Crystal, Symmetry, Method, Result
CGe3V5, "P63/mcm, no. 193", DFT-r2SCAN, plasma frequency 1.79 eV; root-mean-square Fermi velocity 1.65 ×10⁵ m/s; ρ_0λ product 27.8 ×10⁻¹⁶ Ω m²; lowest plasma frequency ω_p 1.70 eV; maximum plasma frequency 1.95 eV; resistivity–mean free path product along the best axis 23.4 ×10⁻¹⁶ Ω m²
Rh2PtSn, P4/mmm, DFT-r2SCAN, plasma frequency 4.76 eV; root-mean-square Fermi velocity 4.27 ×10⁵ m/s; ρ_0λ product 9.62 ×10⁻¹⁶ Ω m²; lowest plasma frequency ω_p 4.56 eV; maximum plasma frequency 5.15 eV; resistivity–mean free path product along the best axis 8.51 ×10⁻¹⁶ Ω m²
InSbSe2, "R-3m, no. 166", r2SCAN+rVV10, plasma frequency 1.39 eV; root-mean-square Fermi velocity 6.63 ×10⁵ m/s; ρ_0λ product 175 ×10⁻¹⁶ Ω m²; lowest plasma frequency ω_p 1.24 eV; maximum plasma frequency 1.46 eV; resistivity–mean free path product along the best axis 160 ×10⁻¹⁶ Ω m²
CuPSn, "P-6m2, no. 187", DFT-r2SCAN, plasma frequency 5.34 eV; root-mean-square Fermi velocity 9.46 ×10⁵ m/s; ρ_0λ product 17.1 ×10⁻¹⁶ Ω m²; lowest plasma frequency ω_p 4.42 eV; maximum plasma frequency 5.75 eV; resistivity–mean free path product along the best axis 14.5 ×10⁻¹⁶ Ω m²
BCa3Ir2, "C2/c, no. 15", DFT-r2SCAN, plasma frequency 3.22 eV; root-mean-square Fermi velocity 4.69 ×10⁵ m/s; ρ_0λ product 23.9 ×10⁻¹⁶ Ω m²; lowest plasma frequency ω_p 2.05 eV; maximum plasma frequency 4.67 eV; resistivity–mean free path product along the best axis 12.4 ×10⁻¹⁶ Ω m²
Na3GaNp3S8, R-3m, DFT-r2SCAN, plasma frequency 1.44 eV; root-mean-square Fermi velocity 3.57 ×10⁵ m/s; ρ_0λ product 85.0 ×10⁻¹⁶ Ω m²; lowest plasma frequency ω_p 0.08 eV; maximum plasma frequency 1.77 eV; resistivity–mean free path product along the best axis 56.7 ×10⁻¹⁶ Ω m²
Ca5Zn3, "P4/mmm, no. 123", DFT-r2SCAN, plasma frequency 4.68 eV; root-mean-square Fermi velocity 5.46 ×10⁵ m/s; ρ_0λ product 14.0 ×10⁻¹⁶ Ω m²; lowest plasma frequency ω_p 4.65 eV; maximum plasma frequency 4.70 eV; resistivity–mean free path product along the best axis 13.8 ×10⁻¹⁶ Ω m²
Ag4AlLa2Zn3, "P-4m2, no. 115", DFT-r2SCAN, plasma frequency 4.04 eV; root-mean-square Fermi velocity 4.31 ×10⁵ m/s; ρ_0λ product 13.8 ×10⁻¹⁶ Ω m²; lowest plasma frequency ω_p 3.13 eV; maximum plasma frequency 4.43 eV; resistivity–mean free path product along the best axis 11.4 ×10⁻¹⁶ Ω m²
Ba2Rh2Zn3, "C2/m, no. 12", DFT-r2SCAN, plasma frequency 3.26 eV; root-mean-square Fermi velocity 4.25 ×10⁵ m/s; ρ_0λ product 21.1 ×10⁻¹⁶ Ω m²; lowest plasma frequency ω_p 2.48 eV; maximum plasma frequency 3.87 eV; resistivity–mean free path product along the best axis 16.4 ×10⁻¹⁶ Ω m²
NbPd4Ti5, "P4/mmm, no. 123", DFT-r2SCAN, plasma frequency 2.59 eV; root-mean-square Fermi velocity 2.17 ×10⁵ m/s; ρ_0λ product 17.4 ×10⁻¹⁶ Ω m²; lowest plasma frequency ω_p 2.12 eV; maximum plasma frequency 2.80 eV; resistivity–mean free path product along the best axis 14.8 ×10⁻¹⁶ Ω m²
AuBa2Pt3Sn4, "P-4m2, no. 115", DFT-r2SCAN, plasma frequency 4.20 eV; root-mean-square Fermi velocity 5.85 ×10⁵ m/s; ρ_0λ product 17.4 ×10⁻¹⁶ Ω m²; lowest plasma frequency ω_p 3.14 eV; maximum plasma frequency 4.64 eV; resistivity–mean free path product along the best axis 13.7 ×10⁻¹⁶ Ω m²
CuY3, "P4/mmm, no. 123", DFT-r2SCAN, plasma frequency 2.08 eV; root-mean-square Fermi velocity 2.25 ×10⁵ m/s; ρ_0λ product 28.2 ×10⁻¹⁶ Ω m²; lowest plasma frequency ω_p 1.08 eV; maximum plasma frequency 2.44 eV; resistivity–mean free path product along the best axis 21.4 ×10⁻¹⁶ Ω m²
V5Mo4Mn, P4/mmm, DFT-r2SCAN, plasma frequency 5.59 eV; root-mean-square Fermi velocity 5.29 ×10⁵ m/s; ρ_0λ product 8.96 ×10⁻¹⁶ Ω m²; lowest plasma frequency ω_p 4.15 eV; maximum plasma frequency 6.18 eV; resistivity–mean free path product along the best axis 7.37 ×10⁻¹⁶ Ω m²
Fe2NiW, "I-4m2, no. 119", DFT-r2SCAN, plasma frequency 4.56 eV; root-mean-square Fermi velocity 4.10 ×10⁵ m/s; ρ_0λ product 10.5 ×10⁻¹⁶ Ω m²; lowest plasma frequency ω_p 4.33 eV; maximum plasma frequency 4.67 eV; resistivity–mean free path product along the best axis 10.0 ×10⁻¹⁶ Ω m²
Hf3N6TaZr2, "C2/m, no. 12", DFT-r2SCAN, plasma frequency 6.95 eV; root-mean-square Fermi velocity 8.18 ×10⁵ m/s; ρ_0λ product 8.83 ×10⁻¹⁶ Ω m²; lowest plasma frequency ω_p 6.32 eV; maximum plasma frequency 7.30 eV; resistivity–mean free path product along the best axis 8.07 ×10⁻¹⁶ Ω m²
IrMg, "Cmmm, no. 65", DFT-r2SCAN, plasma frequency 4.19 eV; root-mean-square Fermi velocity 6.07 ×10⁵ m/s; ρ_0λ product 18.4 ×10⁻¹⁶ Ω m²; lowest plasma frequency ω_p 3.23 eV; maximum plasma frequency 5.30 eV; resistivity–mean free path product along the best axis 12.6 ×10⁻¹⁶ Ω m²
Ag2InY, "P63/mmc, no. 194", DFT-r2SCAN, plasma frequency 4.46 eV; root-mean-square Fermi velocity 5.45 ×10⁵ m/s; ρ_0λ product 14.8 ×10⁻¹⁶ Ω m²; lowest plasma frequency ω_p 3.79 eV; maximum plasma frequency 4.76 eV; resistivity–mean free path product along the best axis 13.6 ×10⁻¹⁶ Ω m²
B2Cl15Sc10, "P-1, no. 2", DFT-r2SCAN, plasma frequency 1.11 eV; root-mean-square Fermi velocity 1.63 ×10⁵ m/s; ρ_0λ product 69.6 ×10⁻¹⁶ Ω m²; lowest plasma frequency ω_p 0.62 eV; maximum plasma frequency 1.45 eV; resistivity–mean free path product along the best axis 43.6 ×10⁻¹⁶ Ω m²
LaNRu2Si2, "I4/mmm, no. 139", DFT-r2SCAN, plasma frequency 2.73 eV; root-mean-square Fermi velocity 4.54 ×10⁵ m/s; ρ_0λ product 33.0 ×10⁻¹⁶ Ω m²; lowest plasma frequency ω_p 2.70 eV; maximum plasma frequency 2.77 eV; resistivity–mean free path product along the best axis 30.6 ×10⁻¹⁶ Ω m²
Ca2Pd6Sn, "C2/m, no. 12", DFT-r2SCAN, plasma frequency 3.47 eV; root-mean-square Fermi velocity 5.58 ×10⁵ m/s; ρ_0λ product 23.7 ×10⁻¹⁶ Ω m²; lowest plasma frequency ω_p 3.21 eV; maximum plasma frequency 3.89 eV; resistivity–mean free path product along the best axis 19.1 ×10⁻¹⁶ Ω m²
RhTi6Zn5, "Immm, no. 71", DFT-r2SCAN, plasma frequency 1.76 eV; root-mean-square Fermi velocity 1.82 ×10⁵ m/s; ρ_0λ product 31.4 ×10⁻¹⁶ Ω m²; lowest plasma frequency ω_p 1.34 eV; maximum plasma frequency 2.12 eV; resistivity–mean free path product along the best axis 22.5 ×10⁻¹⁶ Ω m²
Y2CoNi3As4, P-4m2, DFT-r2SCAN, plasma frequency 3.46 eV; root-mean-square Fermi velocity 5.54 ×10⁵ m/s; ρ_0λ product 24.2 ×10⁻¹⁶ Ω m²; lowest plasma frequency ω_p 2.95 eV; maximum plasma frequency 3.69 eV; resistivity–mean free path product along the best axis 21.3 ×10⁻¹⁶ Ω m²
HfTa4Mo, C2/m, DFT-r2SCAN, plasma frequency 5.80 eV; root-mean-square Fermi velocity 4.52 ×10⁵ m/s; ρ_0λ product 7.01 ×10⁻¹⁶ Ω m²; lowest plasma frequency ω_p 4.89 eV; maximum plasma frequency 6.96 eV; resistivity–mean free path product along the best axis 4.89 ×10⁻¹⁶ Ω m²
Al2Mg, "Fd-3m, no. 227", DFT-r2SCAN, plasma frequency 8.06 eV; root-mean-square Fermi velocity 11.4 ×10⁵ m/s; ρ_0λ product 8.95 ×10⁻¹⁶ Ω m²